Formula & Space group & Theory & Remark & Formation energy [eV/atom] \\
\hline
PdMn$_5$ & Amm2 & r²SCAN & doubtful: a missing or small moment may come from starting with too little spin, or none & 0.53 \\
CoCuAl6 & P-6m2 & MACE-MPA-0 (machine-learned potential) & - & -0.16 \\